Computed values

At the DFT-PBEsol level, Cd1 In1 Li1 Se1 Te2 (space group P1) (P1 order with 56% unlike pairs) shows a Voigt–Reuss–Hill shear modulus of 12.12 GPa, a Young's modulus E in the Hill approximation of 32.22 GPa, a maximum phonon frequency at Γ (simulation cell) of 396.7 cm^-1, a ΔE relative to the Cm configuration of 12.50 meV per atom, a Voigt-Reuss-Hill Poisson ratio ν_VRH of 0.329 and a longitudinal wave speed c_L in a polycrystal of 3.038 km/s.
According to DFT-r2SCAN, Mo1 W5 (space group C2/m) (+1.2% biaxial strain in the (100) plane) has a cell length a of 9.953 Å, a lattice parameter b of 3.210 Å, a c of 6.420 Å, a density of 17.36 g/cm³, an average distance from each atom to its closest neighbor of 2.759 Å and a shortest bond length from Mo to its first coordination sphere of 2.757 Å.
At the DFT-r2SCAN level, Au1 Rh1 S2 (space group P2/c) shows a bulk modulus B_0 of 115 GPa.
At the DFT-r2SCAN level, Co2 Pt7 (space group Fmmm) shows a volume per atom of 15 Å³/atom.
According to DFT-r2SCAN, dicalcium cuprate (space group Immm) has a near-Fermi-level density of states (DOS, window half-width ≈ 0.2 eV) of 0.115 states/eV per atom.
According to r2SCAN+D3(BJ), As2 Ca3 P1 S3 Y3 (space group Cm) has a directionally averaged hole effective mass (harmonic mean) of 0.423 m_e.
According to r2SCANh, GaAl2Se3 (space group C2/m) has a calculated smallest valence-to-conduction band gap at the same k-point of 2.815 eV.
According to MACE-MPA-0 (machine-learned potential), ordered In2Se0.5S0.5 (space group Amm2) (+0.5% biaxial strain in the (001) plane) has an elastic strain energy of 0.153 meV per atom and a mean in-plane stress (negative in compression) of 0.180 GPa.
At the PET-OMat-S (machine-learned potential) level, Cu1 Ge2 Mg4 Pd1 (space group P-6m2) shows a formation energy of -0.2 eV/atom.
According to DFT-r2SCAN, Al7 Co5 (space group Amm2) has a near-Fermi-level density of states (DOS, window half-width ≈ 0.4 eV) of 0.716 states/eV per atom, a spin polarization ratio near the Fermi energy of -34.09 % and a largest local magnetic moment (spin contribution) of 1.239 Bohr magnetons.
According to HSE06+D3, HfSe3 (space group P21/m) (-1.5% uniaxial strain along [010]) has a volume per atom of 24 Å³/atom.
At the DFT-PBEsol level, Fe7 Ir1 (space group P4/mmm) (remark: without LO-TO splitting) shows a highest Γ-point phonon frequency of 316 cm^-1.
According to vdW-DF-cx, ordered CuS0.25Te0.75 (space group P4mm) has a near-Fermi-level density of states (DOS, window half-width ≈ 0.2 eV) of 0.571 states/eV per atom.
At the DFT-r2SCAN level, Ba2AsVN4 (space group P4mm) shows a near-Fermi-level density of states (DOS, window half-width ≈ 0.2 eV) of 0.168 states/eV per atom.
According to HSE06+D3, Al4 S4 Se1 Te1 (space group Cm) has a cell length a of 21.10 Å, a lattice parameter b of 3.605 Å, a c of 6.054 Å, a density of 3.202 g/cm³, an average distance from each atom to its closest neighbor of 2.314 Å and a lattice parameter β (conventional cell) of 94.28 degrees.
At the DFT-PBEsol level, Al8 Fe6 Ir1 Pd1 (space group I4/mmm) shows a density of 7.314 g/cm³, an average distance from each atom to its closest neighbor of 2.483 Å, a cell length a of 5.792 Å, a c of 11.50 Å and an average distance from the Pd site to its 14 nearest neighbors of 2.695 Å.